Computed values

| Formula | Space group | System | Method | Result |
|---|---|---|---|---|
| Hf2Zr3CrN6 | P-3m1, #164 | substitutional scandium impurity at the zirconium site (Sc(Zr)) (site 2 of 2), on 1 of 9 sublattice sites | PBEsol | a-axis length 3.176 angstrom; cell parameter along the c axis 15.17 angstrom; mean dopant–neighbour distance over the 6 closest atoms 2.236 angstrom; atomic volume change ΔΩ/Ω_0 -0.329 % |
| IrAg2CuAl4 | P3m1 | - | r2SCAN | a-axis length 4.221 angstrom; cell parameter along the c axis 8.139 angstrom |
| TaMnFeSn | F-43m | - | r2SCAN | a-axis length 6.093 angstrom |
| hexagonal tricobalt nitride | - | substitutional carbon impurity at the nitrogen site (C(N)), on 1 of 6 sublattice sites | PBEsol | a-axis length 4.463 angstrom; cell parameter along the c axis 4.281 angstrom; mean dopant–neighbour distance over the 6 closest atoms 1.859 angstrom; atomic volume change ΔΩ/Ω_0 0.103 % |